1. MgBi2HfO6 (space group R3), on the lattice of MgBi2TiO6: LDA electron band mass 0.56 m0
2. Ca2MgH4Sb2O10 (space group P-1, no. 2): PBEsol electron band mass 0.46 m0
3. tin nitride (space group I-43d, no. 220), pressurized to 15 GPa: PBEsol electron band mass 0.11 m0
4. Ge3Si3N8 (space group Pm, no. 6): PBEsol electron band mass 0.37 m0
5. perovskite yttrium chromite, +2% isotropic strain within the (100) plane: r2SCAN (remark: not the ground state; doubtful: the k-points may have missed a band edge, or a crossing of bands) electron band mass 1.63 m0
6. NaLaZr2O6 (space group P4/mmm, no. 123): PBEsol (remark: doubtful) electron band mass 0.58 m0
7. Sc2InAl2N5 (space group R-3m), +1.5% biaxial strain in the (0001) plane: PBEsol electron band mass 0.42 m0
8. MgZnGe2O6 (space group R3, no. 146): mBJ electron band mass 0.38 m0